Simulation summary

| Crystal | Symmetry | System | Theory | Remark | Result | observed |
|---|---|---|---|---|---|---|
| Al2B3N4Sb | Cm, #8 | - | LDA | - | D(E) averaged from about 0.2 eV below to about 0.2 eV above E_F 0.140 states/eV per atom | - |
| Hg2TeS | R-3m, #166 | on the lattice of Ga2TeS | PBEsol | - | D(E) averaged from about 0.2 eV below to about 0.2 eV above E_F 0.479 states/eV per atom; Fermi-surface average of v_F 7.201 10⁵ m/s | - |
| HfZrSe2Te2 | P-3m1 | +3% biaxial strain in the (0001) plane | r2SCAN+D3(BJ) | - | D(E) averaged from about 0.2 eV below to about 0.2 eV above E_F 0.183 states/eV per atom; elastic strain energy 15.64 meV/atom; mean in-plane normal stress in the tension-positive convention 3.008 GPa | - |
| YAl2Ge2 | P-3m1 | - | PBEsol | - | D(E) averaged from about 0.2 eV below to about 0.2 eV above E_F 0.307 states/eV per atom; polarization-averaged intraband plasma energy 4.743 eV; bare in-plane plasma frequency ω_p,ab 5.655 eV; c-axis Drude plasma frequency 1.880 eV; ⟨ρλ⟩ (orientational average) 17.83 10⁻¹⁶ Ω m²; in-plane ρλ product 12.73 10⁻¹⁶ Ω m² | - |
| MoPtSe4 (molybdenum platinum selenide) | Cmmm, #65 | - | PBE | - | D(E) averaged from about 0.2 eV below to about 0.2 eV above E_F 0.790 states/eV per atom; degree of spin polarisation around E_F -4.93 %; maximum local spin moment 0.682 μ_B | - |
| intermetallic CuAuSn6Bi2 | C2, #5 | - | r2SCAN+rVV10 | - | D(E) averaged from about 0.2 eV below to about 0.2 eV above E_F 0.439 states/eV per atom | - |
| intermetallic Na3Hg | Fm-3m, #225 | - | r2SCAN | - | D(E) averaged from about 0.2 eV below to about 0.2 eV above E_F 0.420 states/eV per atom; Fermi-surface average of v_F 8.115 10⁵ m/s | - |
| GaSnC2 (gallium tin carbide) | R-3m, #166 | at 7.5 GPa | LDA+SOC | - | D(E) averaged from about 0.2 eV below to about 0.2 eV above E_F 0.431 states/eV per atom; Fermi-surface average of v_F 6.450 10⁵ m/s | - |
| FeCo2S4 (iron cobalt sulfide) | C2/m, #12 | on the lattice of FeCo2Se4 | PBE | - | D(E) averaged from about 0.2 eV below to about 0.2 eV above E_F 0.776 states/eV per atom; degree of spin polarisation around E_F -42.97 %; maximum local spin moment 2.943 μ_B | - |
| InB2PAs2 | P3m1, #156 | - | LDA | - | D(E) averaged from about 0.2 eV below to about 0.2 eV above E_F 0.136 states/eV per atom | - |
| boron monophosphide | Fmm2, #42 | - | PBE+D2 | - | D(E) averaged from about 0.2 eV below to about 0.2 eV above E_F 0.044 states/eV per atom; ΔE relative to the ZB phase 482.8 meV/atom | - |
| MnTe | P63/mmc | at 3 GPa | PBE | - | D(E) averaged from about 0.2 eV below to about 0.2 eV above E_F 0.803 states/eV per atom; Fermi-surface average of v_F 3.959 10⁵ m/s; degree of spin polarisation around E_F -21.43 %; maximum local spin moment 3.729 μ_B; enthalpy relative to the zinc-blende phase -187.9 meV/atom | MnTe (NiAs type, P63/mmc) at ambient pressure: ordered moment = 5 μB (for Mn) |
| MoCrC2 (molybdenum chromium carbide) | P63/mmc, #194 | - | WC | doubtful: the average over energy may be far from the value at the Fermi level itself, and can even change the other way | D(E) averaged from about 0.2 eV below to about 0.2 eV above E_F 0.311 states/eV per atom | - |
| CuSn3O4 (copper tin oxide) | P4mm, #99 | -0.8% biaxial strain in the (001) plane | r2SCAN+rVV10 | - | D(E) averaged from about 0.2 eV below to about 0.2 eV above E_F 0.193 states/eV per atom | - |
| Hf3Ge2 (hafnium germanide) | P63/mmc, #194 | - | r2SCAN+SOC | - | D(E) averaged from about 0.2 eV below to about 0.2 eV above E_F 0.707 states/eV per atom | - |
| Hf2ZrC2N | P3m1, #156 | - | PBE | - | D(E) averaged from about 0.2 eV below to about 0.2 eV above E_F 0.169 states/eV per atom | - |